Computed values

RuCo3Ni3 (space group R3m) was studied in BEEF-vdW, where its net magnetic moment μ equals 0.9 μB/atom. ZrNbVN3 (zirconium niobium vanadium nitride) (space group Imm2) (-1.6% biaxial strain parallel to (001)) was studied in GGA-PBEsol, where its net magnetic moment μ equals 0.0 μB/atom. Within TM, intermetallic ScPtCo2 (space group P4/mmm) (AFM ↑↓↑↓) is found to have a net magnetic moment μ of 0.0 μB/atom. intermetallic CaCoSn (space group P4/nmm) was studied in MS-PBEl, where its net magnetic moment μ equals 0.4 μB/atom.